Calculated properties

compound; space group; theory; theoretical E_gap [eV]
HfMn2Sb2 (hafnium manganese antimonide); I4/mmm, No. 139; GGA-PBEsol; 0.00